Calculated properties

DFT-r2SCAN gives TiSrO3 (Pm-3m) (cubic perovskite structure, in tension along [100], other stresses relaxed) (remark: in r2SCAN the structure is unstable, or nearly so, even before it's strained) a true tensile stress (at 15% tensile strain) of 22.6 GPa, a true tensile stress (at 17.5% tensile strain) of 23.7 GPa, a true tensile stress (at 20% tensile strain) of 24.3 GPa, a true tensile stress (at 22.5% tensile strain) of 24.6 GPa, a true tensile stress (at 25% tensile strain) of 24.6 GPa and a true tensile stress (at 27.5% tensile strain) of 24.4 GPa. DFT-PBEsol predicts that an ordered alloy with Al on 1 of 16 Si sites in Si (Fd-3m) (neutral Si15Al cell of symmetry F-43m, in tension along [111], other stresses relaxed) has a true tensile stress (at 1% tensile strain) of 1.14 GPa, a true tensile stress (at 2.5% tensile strain) of 3.01 GPa, a true tensile stress (at 5% tensile strain) of 6.37 GPa, a true tensile stress (at 7.5% tensile strain) of 9.87 GPa, a true tensile stress (at 10% tensile strain) of 13.1 GPa and a true tensile stress (at 12.5% tensile strain) of 15.9 GPa. RPBE predicts that TaN (P-6m2) (WC-type structure, under a constant hydrostatic pressure of 8 GPa, in tension along [0001], other stresses relaxed, stress and strain counted from the hydrostatic state) (remark: past the first instability in r2SCAN) has a true tensile stress (at 32.5% tensile strain) of 115.6 GPa, a true tensile stress (at 35% tensile strain) of 113.9 GPa and a true tensile stress (at 37.5% tensile strain) of 111.0 GPa. DFT-PBEsol predicts that Mo (Im-3m) (relaxed [100] tensile loading at a fixed hydrostatic pressure of 8 GPa, with the pressurized crystal as the stress and strain reference) has a true tensile stress (at 1% tensile strain) of 4.36 GPa, a true tensile stress (at 2.5% tensile strain) of 10.4 GPa, a true tensile stress (at 5% tensile strain) of 18.9 GPa, a true tensile stress (at 7.5% tensile strain) of 25.7 GPa, a true tensile stress (at 10% tensile strain) of 30.4 GPa and a true tensile stress (at 11.2% tensile strain) of 31.7 GPa. DFT-PBEsol gives W (Im-3m) (under [100] uniaxial tensile stress) a true tensile stress (at 1% tensile strain) of 4.24 GPa, a true tensile stress (at 2.5% tensile strain) of 10.0 GPa, a true tensile stress (at 5% tensile strain) of 18.3 GPa, a true tensile stress (at 7.5% tensile strain) of 24.7 GPa, a true tensile stress (at 10% tensile strain) of 28.4 GPa and a true tensile stress (at 12.5% tensile strain) of 29.6 GPa. RPBE predicts that IrO2 (P4_2/mnm) (rutile-type structure, in tension along [100], other stresses relaxed) has a true tensile stress (at 1% tensile strain) of 1.20 GPa, a true tensile stress (at 2.5% tensile strain) of 3.06 GPa, a true tensile stress (at 5% tensile strain) of 6.42 GPa, a true tensile stress (at 7.5% tensile strain) of 10.1 GPa, a true tensile stress (at 10% tensile strain) of 14.2 GPa and a true tensile stress (at 12.5% tensile strain) of 18.8 GPa. DFT-PBEsol predicts that Al (Fm-3m) (under [100] uniaxial tensile stress) (remark: past the first instability in r2SCAN) has a true tensile stress (at 35% tensile strain) of 13.4 GPa, a true tensile stress (at 37.5% tensile strain) of 13.4 GPa, a true tensile stress (at 40% tensile strain) of 13.4 GPa, a true tensile stress (at 42.5% tensile strain) of 13.2 GPa and a true tensile stress (at 45% tensile strain) of 13.0 GPa. RPBE predicts that Pt (Fm-3m) (under [110] uniaxial tensile stress) (remark: sensitive to the electronic smearing) has a true tensile stress (at 3.8% tensile strain) of 1.95 GPa, a true tensile stress (at 5% tensile strain) of 1.76 GPa and a true tensile stress (at 7.5% tensile strain) of 0.81 GPa. DFT-r2SCAN gives Al2O3 (R-3c) (corundum structure, uniaxial tension along [2-1-13], all other stress components relaxed) a true tensile stress (at 1% tensile strain) of 4.21 GPa, a true tensile stress (at 2.5% tensile strain) of 10.2 GPa, a true tensile stress (at 5% tensile strain) of 18.8 GPa, a true tensile stress (at 7.5% tensile strain) of 25.2 GPa, a true tensile stress (at 8.8% tensile strain) of 26.6 GPa and a true tensile stress (at 10% tensile strain) of 26.9 GPa. DFT-PBEsol predicts that an ordered substitutional alloy with Sn occupying 1/8 of the Al sites in AlN (P6_3mc) (hexagonal wurtzite, P3m1-symmetric Al7SnN8 cell with no net charge, stretched along [0001], free of lateral and shear stress) has a true tensile stress (at 1% tensile strain) of 2.79 GPa, a true tensile stress (at 2.5% tensile strain) of 7.10 GPa, a true tensile stress (at 5% tensile strain) of 14.2 GPa, a true tensile stress (at 7.5% tensile strain) of 21.0 GPa, a true tensile stress (at 10% tensile strain) of 26.6 GPa and a true tensile stress (at 12.5% tensile strain) of 29.7 GPa. r2SCAN+rVV10 gives C (P6_3/mmc) (graphitic phase, under uniaxial tensile stress along [0001]) a true tensile stress (at 1% tensile strain) of 0.39 GPa, a true tensile stress (at 2.5% tensile strain) of 0.88 GPa, a true tensile stress (at 5% tensile strain) of 1.49 GPa, a true tensile stress (at 7.5% tensile strain) of 1.92 GPa, a true tensile stress (at 10% tensile strain) of 2.16 GPa and a true tensile stress (at 12.5% tensile strain) of 2.28 GPa. DFT-PBEsol gives an ordered substitutional alloy with C occupying 1/8 of the Ga sites in GaAs (F-43m) (charge-neutral Ga7CAs8 cell with F-43m symmetry, under [111] uniaxial tensile stress, remaining stresses zero) a true tensile stress (at 22.5% tensile strain) of 9.84 GPa and a true tensile stress (at 25% tensile strain) of 8.26 GPa. DFT-PBEsol predicts that SiO2 (P3_121) (α-quartz phase, strained along the (10-10) normal, zero transverse strain) (remark: past the peak, where the crystal may have given way) has a true tensile stress (at 37.5% tensile strain) of 46.1 GPa. DFT-r2SCAN gives Cu (Fm-3m) (under [100] uniaxial tensile stress) (remark: past the first instability in r2SCAN) a true tensile stress (at 10% tensile strain) of 10.6 GPa, a true tensile stress (at 12.5% tensile strain) of 13.4 GPa, a true tensile stress (at 15% tensile strain) of 16.2 GPa, a true tensile stress (at 17.5% tensile strain) of 18.8 GPa, a true tensile stress (at 20% tensile strain) of 21.0 GPa and a true tensile stress (at 22.5% tensile strain) of 23.1 GPa. DFT-PBEsol predicts that WSi2 (I4/mmm) (C11b crystal, stretched in the [100] direction, cell otherwise free to relax) has a true tensile stress (at 1% tensile strain) of 3.93 GPa, a true tensile stress (at 2.5% tensile strain) of 9.37 GPa, a true tensile stress (at 5% tensile strain) of 17.5 GPa, a true tensile stress (at 7.5% tensile strain) of 24.4 GPa, a true tensile stress (at 10% tensile strain) of 30.2 GPa and a true tensile stress (at 12.5% tensile strain) of 34.9 GPa. rev-vdW-DF2 predicts that BN (P6_3/mmc) (layered hexagonal structure, in tension along [0001], other stresses relaxed) has a true tensile stress (at 15% tensile strain) of 2.06 GPa, a true tensile stress (at 17.5% tensile strain) of 2.07 GPa, a true tensile stress (at 20% tensile strain) of 2.04 GPa and a true tensile stress (at 22.5% tensile strain) of 1.98 GPa. DFT-r2SCAN predicts that Si3N4 (P6_3/m) (β-Si3N4 prototype, stretched along [10-10] with all other strains free to relax) has a true tensile stress (at 15% tensile strain) of 51.0 GPa, a true tensile stress (at 17.5% tensile strain) of 57.3 GPa, a true tensile stress (at 20% tensile strain) of 61.7 GPa, a true tensile stress (at 21.2% tensile strain) of 62.7 GPa, a true tensile stress (at 21.6% tensile strain) of 62.8 GPa and a true tensile stress (at 21.9% tensile strain) of 62.7 GPa. DFT-r2SCAN predicts that HfO2 (P2_1/c) (monoclinic baddeleyite phase, a < b < c, β = 100°, [010] tension, all other stress components relaxed) has a true tensile stress (at 1% tensile strain) of 2.90 GPa, a true tensile stress (at 2.5% tensile strain) of 7.41 GPa, a true tensile stress (at 5% tensile strain) of 15.0 GPa, a true tensile stress (at 7.5% tensile strain) of 22.2 GPa, a true tensile stress (at 8.8% tensile strain) of 25.1 GPa and a true tensile stress (at 10% tensile strain) of 27.6 GPa. DFT-r2SCAN predicts that an ordered substitutional alloy with In occupying 1/2 of the Ga sites in GaN (P6_3mc) (wurtzite, charge-neutral GaInN2 supercell, space group P3m1, In occupying entire (0001) planes, uniaxial tension along [0001], other stress components relaxed) has a true tensile stress (at 15% tensile strain) of 29.9 GPa, a true tensile stress (at 16.2% tensile strain) of 29.6 GPa and a true tensile stress (at 17.5% tensile strain) of 28.6 GPa. DFT-PBEsol gives SiC (P6_3mc) (4H, tensile loading ∥ [2-1-10], uniaxial stress state) a true tensile stress (at 30% tensile strain) of 55.8 GPa and a true tensile stress (at 32.5% tensile strain) of 55.4 GPa. RPBE predicts that CeO2 (Fm-3m) (cubic fluorite phase, [110] tensile loading, zero lateral and shear stresses) (remark: past the first instability in r2SCAN) has a true tensile stress (at 30% tensile strain) of 12.1 GPa. DFT-r2SCAN predicts that AlRu (Pm-3m) (under [110] uniaxial tensile stress) (remark: run without spin, though a magnetic state lies lower at the highest stress) has a true tensile stress (at 15% tensile strain) of 32.3 GPa. DFT-PBEsol gives InP (F-43m) (relaxed [100] tensile loading at a fixed hydrostatic pressure of 4 GPa, with the pressurized crystal as the stress and strain reference) a true tensile stress (at 15% tensile strain) of 11.1 GPa, a true tensile stress (at 17.5% tensile strain) of 13.2 GPa, a true tensile stress (at 20% tensile strain) of 15.2 GPa, a true tensile stress (at 22.5% tensile strain) of 17.0 GPa and a true tensile stress (at 25% tensile strain) of 18.3 GPa. DFT-r2SCAN gives NiSi (Pnma) (MnP structure with b < a < c, strained uniaxially along the (100) normal, no lateral cell relaxation) (remark: not well converged with the k-mesh, so an early peak may not be real) a true tensile stress (at 1.2% tensile strain) of 3.58 GPa, a true tensile stress (at 3% tensile strain) of 8.20 GPa, a true tensile stress (at 6% tensile strain) of 14.4 GPa, a true tensile stress (at 9% tensile strain) of 19.9 GPa, a true tensile stress (at 12% tensile strain) of 23.9 GPa and a true tensile stress (at 15% tensile strain) of 26.5 GPa.